We ran HSE06 on r²SCAN geometries on a Zn atom (bonded to 4 O; 3.85 Å from the defect) at interstitial H (charge +1; as a hydroxyl; nearest metals Zn at 2.4 Å, Zn at 2.4 Å, Zn at 2.5 Å, In at 2.7 Å and Zn at 2.7 Å) in amorphous In-Zn mixed oxide with a molar In-to-Zn ratio of 1:5 (remark: such values missed their lab check; a learned potential made the glass) and found that its ⁶⁷Zn quadrupolar coupling constant C_Q is -9.6 MHz.
We ran LAK on r²SCAN geometries on a Zn atom (bonded to 5 O; 3.76 Å from the defect) at an O vacancy (charge +2; the missing O was bonded to 2 In, 1 Ga and 1 Zn; nearest metals In at 2.3 Å, In at 2.6 Å, Zn at 2.7 Å, Ga at 2.7 Å and In at 3.4 Å) in amorphous In-Ga-Zn-O (In:Ga:Zn = 2:3:1) (remark: such values missed their lab check; a learned potential made the glass) and found that its ⁶⁷Zn quadrupolar coupling constant C_Q is 27.6 MHz.